## triclinic Zn2B2O5 (space group P-1)
r2SCAN shifted to the HSE06 gap results
photon energy at which the direct absorption coefficient reaches 1 μm⁻¹: 6.25 eV
computed absorption onset relative to the band gap: 0.50 eV
photon energy at which the direct absorption coefficient reaches 10 μm⁻¹: 7.68 eV
direct absorption coefficient at 589 nm: 0.00 per μm
photovoltaic efficiency limit of a 0.5 μm film from direct optical transitions: 0.0 %

## rhombohedral C21H21ClO3Sn (space group R3)
r2SCAN+rVV10 shifted to the HSE06 gap results
long-wavelength index of refraction: 1.77
clamped-ion dielectric permittivity ε(∞): 3.14
n at 589 nm: 1.82
optical anisotropy Δn in the long-wavelength limit: 0.020
birefringence at 589 nm: 0.020
Abbe number: 23

## rhombohedral Ca2PuN2 (space group R-3m)
r2SCAN+rVV10 results
magnitude of ms(Pu) with SOC: 3.86 μ_B

## cubic La7In (space group Fm-3m)
r2SCAN results
N_5d(EF) of La in states/(eV·La atom): 1.01
N_4f(EF) of La in states/(eV·La atom): 0.13
N_5s(EF) of In in states/(eV·In atom): 0.058
N_5p(EF) of In in states/(eV·In atom): 0.76

## monoclinic KGdSiS4 (space group P2_1)
r2SCAN+rVV10 results
ratio of bulk modulus to shear modulus: 1.66
longitudinal elastic wave velocity (vl): 3.94 km/s
sound velocity vT (shear mode): 2.28 km/s
average speed of sound: 2.53 km/s
Debye temperature: 259 K
minimum lattice thermal conductivity κ_min: 0.56 W m-1 K-1

## orthorhombic La3NiN (space group Pnma)
r2SCAN results
DOS(EF): 0.75 per eV per atom

## orthorhombic Ni2PtCu (space group Cmmm)
r2SCAN results
closest Ni–Ni contact distance: 2.57 angstrom
nearest-neighbour bond length d(Pt–Cu): 2.57 angstrom

## trigonal Sr4V2O9 (space group P-3c1)
r2SCAN shifted to the HSE06 gap results
long-wavelength index of refraction: 2.09
clamped-ion dielectric permittivity ε(∞): 4.36
n at 589 nm: 2.17
optical anisotropy Δn in the long-wavelength limit: 0.068
birefringence at 589 nm: 0.080
Abbe number: 17

## orthorhombic KTlCu2Br4 (space group I222)
r2SCAN+rVV10 results
hole effective mass along b: 1.7 m_e
hole effective mass along a: 1.7 m_e
hole mass parallel to the c-axis: 3.4 m_e

## monoclinic Hf3Ni7As4 (space group C2/m)
r2SCAN results
unscreened plasma frequency: 2.24 eV
square root of the mean-square Fermi velocity: 2.48 ×10⁵ m/s
bulk resistivity × electron mean free path: 26.1 ×10⁻¹⁶ Ω m²
lowest Drude plasma frequency: 1.84 eV
largest intraband plasma frequency: 2.45 eV
ρλ along the most favorable axis: 22.7 ×10⁻¹⁶ Ω m²

## TlCr2Se4 (space group P2/m)
r2SCAN+rVV10 results
electron occupation of the 6s subshell per thallium atom: 1.8
occupied Tl 6s band center relative to the Fermi level: -4.76 eV
electron occupation of the 6p subshell per thallium atom: 1.0
electron occupation of the 3d subshell per chromium atom: 4.8
occupied Cr 3d band center relative to the Fermi level: -1.99 eV
electron occupation of the 4p subshell per selenium atom: 4.5

## monoclinic Ba6AgAu3 (space group P2_1/m)
r2SCAN results
average partial charge on barium by Bader partitioning: 1.07 e
average partial charge on silver by Bader partitioning: -1.44 e
average partial charge on gold by Bader partitioning: -1.65 e

## Ti2PdPtCu2Ga2 (space group P-4m2)
r2SCAN results
ε2^inter(0.5 eV): 1.8
ε2^inter(0.75 eV): 4.0
ε2^inter(1 eV): 42
ε2^inter(1.25 eV): 45
ε2^inter(1.5 eV): 28
ε2^inter(2 eV): 16

## rhombohedral Sr2ZnPtO6 (space group R-3)
r2SCAN results
N_4d(EF) of Sr in states/(eV·Sr atom): 0.063
N_3d(EF) of Zn in states/(eV·Zn atom): 0.041
N_5d(EF) of Pt in states/(eV·Pt atom): 1.15
N_2p(EF) of O in states/(eV·O atom): 0.35

## monoclinic CsPO3 (cesium metaphosphate) (space group P2_1/c)
r2SCAN results
nearest-neighbour bond length d(P–O): 1.49 angstrom
nearest-neighbour bond length d(Cs–O): 3.08 angstrom

## orthorhombic La5Ga2Te2 (space group Cmce)
r2SCAN+rVV10 results
remark: metallic, and in good metals electrons carry most of the heat
ratio of bulk modulus to shear modulus: 2.37
longitudinal elastic wave velocity (vl): 3.54 km/s
sound velocity vT (shear mode): 1.84 km/s
average speed of sound: 2.06 km/s
Debye temperature: 195 K
minimum lattice thermal conductivity κ_min: 0.41 W m-1 K-1

## monoclinic C12H8B2Br2O2 (space group P2_1/c)
r2SCAN+rVV10 shifted to the HSE06 gap results
photon energy at which the direct absorption coefficient reaches 1 μm⁻¹: 3.94 eV
computed absorption onset relative to the band gap: 0.48 eV
photon energy at which the direct absorption coefficient reaches 10 μm⁻¹: 3.97 eV
direct absorption coefficient at 589 nm: 0.00 per μm
photovoltaic efficiency limit of a 0.5 μm film from direct optical transitions: 0.0 %

## glaserite-type Na3Fe(PO4)2
r2SCAN+U results
shear modulus of elasticity: 46.1 GPa
tensile modulus: 117 GPa
Poisson ratio (ν): 0.27
density: 3.31 g/cc
inverse volume compressibility: 82.2 GPa
A^U: 0.48

## monoclinic Y6P3TeSe2 (space group C2/m)
r2SCAN results
computed bandgap energy: 0.00 eV

## hexagonal ThCd3 (space group P6_3/mmc)
r2SCAN results
CIELAB lightness L*: 83
CIELAB a*: -4
CIE 1976 b* coordinate: 14
C*: 14

## NdIr2Ge2 (space group P4/nmm)
r2SCAN results
N_5d(EF) of Nd in states/(eV·Nd atom): 0.66
N_5d(EF) of Ir in states/(eV·Ir atom): 0.44
N_4s(EF) of Ge in states/(eV·Ge atom): 0.043
N_4p(EF) of Ge in states/(eV·Ge atom): 0.34

## monoclinic RbAcTiS4 (space group P2_1/m)
HSE06 results
computed minimum direct band gap: 3.30 eV
computed band gap in the presence of spin-orbit coupling: 3.23 eV
computed lowest direct bandgap including spin-orbit interaction: 3.29 eV

## hexagonal Sr3PdGa3Ge2 (space group P-62m)
r2SCAN results
CIELAB lightness L*: 80
CIELAB a*: -2
CIE 1976 b* coordinate: 8
C*: 8

## CsTmMnTe3 (space group Cmcm)
r2SCAN+rVV10 results
magnitude of e²qQ/h at the Mn site: 18.7 MHz
frequency of the uppermost Mn NQR line: 5.55 MHz